First-principles data

## amorphous SiO$_{2}$ with 4.1 OH/nm², reaction OH* + OctPO3H2 → C8H18O3P* + H2O (OctPO3H2 = octylphosphonic acid), 2.90 nm² cell
rev-vdW-DF2//r2SCAN+rVV10 results
remark: not checked against measurements; one patch of a glass that a learned potential made; the slab has a lower form
reaction energy from the separated reactants to the adsorbed products: -1.23 eV
energy of the separated products relative to the separated reactants: -1.11 eV
desorption energy E$_{des}$ of the gas-phase product: 0.12 eV

## InGaZnO$_{4}$ (amorphous), O atom (neighbours Zn at 1.95 Å (which has 4 O), In at 2.18 Å (5 O), In at 2.21 Å (4 O), In at 2.26 Å (5 O); 3.16 Å from the defect) at an O vacancy (charge +1; the missing O was bonded to 2 In and 1 Zn; nearest metals In at 1.9 Å, In at 2.2 Å, Zn at 2.5 Å, Ga at 3.4 Å and Ga at 3.6 Å)
r²SCAN results
remark: not checked against measurements; a learned potential made the glass; this form is never the stable one in HSE06
¹⁷O isotropic hyperfine coupling constant: -35.9 MHz
principal value of A(¹⁷O) with the smallest magnitude: -28.7 MHz
principal value of A(¹⁷O) with the second-largest magnitude: -28.9 MHz
largest-magnitude principal value of the ¹⁷O hyperfine tensor: -50.1 MHz

## gas-phase reaction WMe5 → WMe4 + Me
a collision-limit estimate on ωB97M(2)//PBE0-D3(BJ) results
remark: not checked against measurements
common logarithm of an upper bound on the high-pressure-limit rate constant in s⁻¹ at 200 °C: -2.3
common logarithm of an upper bound on the high-pressure-limit rate constant in s⁻¹ at 300 °C: 1.2
common logarithm of an upper bound on the high-pressure-limit rate constant in s⁻¹ at 400 °C: 3.7

## Pt in place of one Ru atom 3.9 Å below the stepped Ru(10-15) surface
BEEF-vdW on rescaled rev-vdW-DF2 geometries results
remark: the same calculation in rev-vdW-DF2 missed its lab check on pure metals
formation energy of substitutional Pt on the Ru site (referenced to the elemental solids): 0.04 eV

## diamond cubic elemental silicon (Fd-3m, #227), gallium in an interstitial position (Ga$_{\mathrm{i}}$), in its lowest form at each charge
r²SCAN results
Ω$_{rel}$ for q = +1 with E$_{F}$ at the valence-band maximum: 14.1 Å³
relaxation volume at charge +1, Fermi level at the bottom of the conduction band: 11.3 Å³
linear strain dependence of the formation energy under in-plane biaxial tension on (001), defect charge +1, Fermi level pinned at the valence band edge: -108 meV/%
slope of defect formation energy vs. tensile strain, uniaxial stress along [110], charge +1, Fermi level at the valence band edge: -51 meV/%

## MoO$_{2}$I$_{2}$ adsorbed on the Mo(321) surface precovered with 5.4 × 10^14 Al atoms/cm², 1.11 nm² cell
rev-vdW-DF2 results
remark: it may split as it lands
longest Mo–O bond in the adsorbed species: 2.11 Å

## amorphous HfO$_{2}$ film surface carrying 6.7 fluorine atoms per nm², reaction Hf(CH3)3* + F* + Al(CH3)3(g) → Hf(CH3)4* + AlF(CH3)2(g) at a top Hf atom (originally bonded to 5 F and 1 O), 1.19 nm² cell
r2SCAN+rVV10 results
remark: not checked against measurements; a state may be metastable; one patch of a glass that a learned potential made; the surface is metastable, as it has a lower form
ΔE$_{uptake}$ of the ligand: 1.19 eV

## pristine copper (111) substrate, surface Cu atom (bonded to 9 Cu, and to Ga of the adsorbate; level with the adsorbate-free surface's top heavy atom; one of 3 alike) beside intact adsorbed GaEt3, coverage 1.14 per nm²
PBEsol ΔSCF on r2SCAN+rVV10 geometries results
remark: its lab check passed, but had no case like this
Cu 2p3/2 binding energy (referenced to the Fermi level, calibrated to one measured line): 932.63 eV
ΔE$_{B}$(Cu 2p3/2) relative to the substrate line: -0.18 eV